Simulation summary

Calculations on the (111) NdNi4Cd surface (F-43m, No. 216) (outermost layer a half-occupied layer of Cd, subsurface Ni) with r²SCAN yield a work function of 3.86 eV.
With r²SCAN, we obtain for the (10-10) ordered LaCuGe0.5Si0.5 surface (P-6m2, No. 187) (outermost layer 2 La, subsurface CuSi) a work function of 2.39 eV.
Calculations on the (101) TiRh4Zn2Al surface (P4/mmm, No. 123) (outermost layer 2 Rh, subsurface TiAl) with r²SCAN yield a work function of 4.49 eV.
With r²SCAN, we obtain for the (100) ordered Zr0.125Ti0.875N surface (Fm-3m, No. 225) (outermost layer Ti4N4, subsurface ZrTi3N4) a work function of 2.82 eV.
Calculations on the (0001) Ni3Cu surface (R-3m, No. 166) (outermost layer Ni, subsurface Ni and Ni) with r²SCAN yield a work function of 4.85 eV.
Calculations on the (110) ScRuGa surface (Imma, No. 74) (outermost layer RuGa, subsurface Sc) with r²SCAN yield a work function of 4.35 eV.
With r²SCAN, we obtain for the (110) surface of Ca5Au3 (I4/mcm) (ending in half a plane of Au over 2 Ca) a work function of 2.97 eV.
With r²SCAN, we obtain for the (100) Heusler ScCu2In surface (outermost layer 2 Cu, subsurface ScIn) a work function of 4.31 eV.
Calculations on the (010) Y3Mg5 surface (Cmmm, No. 65) (outermost layer YMg3, subsurface Y) with r²SCAN yield a work function of 3.43 eV.
With r²SCAN, we obtain for the (10-11) Zr6CO surface (P-31c, No. 163) (outermost layer O, subsurface Zr) a work function of 3.29 eV.
Calculations on the (10-10) La5RuPb3 surface (P6_3/mcm, No. 193) (outermost layer Pb, subsurface La) with r²SCAN yield a work function of 4.11 eV.
Calculations on the (0001) surface of Sc5Si3 (P63/mcm) (ending in half a plane of Sc over Sc3Si3) with r²SCAN yield a work function of 2.66 eV.
Calculations on the (11-21) LuAgPb surface (P-62m, No. 189) (outermost layer AgPb, subsurface Lu) with r²SCAN yield a work function of 4.01 eV.
With r²SCAN, we obtain for the (110) Ca5AuZn2 surface (I4/mcm, No. 140) (outermost layer 2 Ca, subsurface Ca2Au2) a work function of 2.93 eV.
With r²SCAN, we obtain for the (10-11) Y10In3Sn3 surface (P-62m, No. 189) (outermost layer Y, subsurface In, Y, YSn, Y, In, Y, Y and Sn) a work function of 3.23 eV.
Calculations on the (10-10) Y5Ge3 surface (P6_3/mcm, No. 193) (outermost layer YGe, subsurface Y) with r²SCAN yield a work function of 3.00 eV.
With r²SCAN, we obtain for the (001) TmAu2 surface (I4/mmm, No. 139) (outermost layer Au, subsurface Tm) a work function of 4.71 eV.
Calculations on the (10-10) surface of Ti6Sn5 (P63/mmc) (ending in 2 Sn over 2 Ti) with r²SCAN yield a work function of 4.50 eV.
Calculations on the (100) surface of MgHfRhIr (F-43m) (ending in MgHf over RhIr) with r²SCAN yield a work function of 3.79 eV.
Calculations on the (0001) surface of Sr4Mn3Ge3O15 (P63/m) (ending in MnO2 (out of Mn3O6) over Sr4Ge3O9) with r²SCAN yield a work function of 4.71 eV.
With r²SCAN, we obtain for the (101) surface of Fe3Co (Immm) (ending in Fe over Fe and Fe) a work function of 3.90 eV.
Calculations on the (0001) Hf2Fe12P7 surface (P-6, No. 174) (outermost layer HfFe6P4, subsurface HfFe6P3) with r²SCAN yield a work function of 4.66 eV.
With r²SCAN, we obtain for the (100) Hf3NiSb7 surface (Pnma, No. 62) (outermost layer Sb, subsurface Sb and Ni) a work function of 4.97 eV.
Calculations on the (101) surface of Ni2O(PO4) (I4_1/amd, No. 141) (outermost layer O, subsurface 3 Ni) with r²SCAN yield a work function of 5.18 eV.
With r²SCAN, we obtain for the (001) Rh2MoO6 surface (P4_2/mnm, No. 136) (outermost layer Rh, subsurface 2 O) a work function of 4.22 eV.
With r²SCAN, we obtain for the (100) Ca5Ag4Zn surface (P4/mmm, No. 123) (outermost layer 3 Ag (out of Ag4Zn), subsurface 5 Ca) a work function of 3.62 eV.
With r²SCAN, we obtain for the (11-20) BaNbS3 surface (P6_3/mmc, No. 194) (outermost layer a half-occupied layer of S, subsurface BaNbS) a work function of 4.18 eV.
Calculations on the (110) La3InB surface (Pm-3m, No. 221) (outermost layer a half-occupied layer of La, subsurface LaInB) with r²SCAN yield a work function of 2.26 eV.
Calculations on the (001) Y3Co surface (Pnma, No. 62) (outermost layer Co, subsurface Y) with r²SCAN yield a work function of 3.27 eV.
Calculations on the (001) Sr3Rh8B6 surface (Fmmm, No. 69) (outermost layer 3 Rh, subsurface 2 B) with r²SCAN yield a work function of 4.20 eV.
With r²SCAN, we obtain for the (100) L21 Pd2ZrAl surface (outermost layer a half-occupied layer of Pd, subsurface ZrAl) a work function of 4.20 eV.
With r²SCAN, we obtain for the (001) ScMg3Au2 surface (Pmc2_1, No. 26) (outermost layer a half-occupied layer of Mg, subsurface Mg and Au) a work function of 3.54 eV.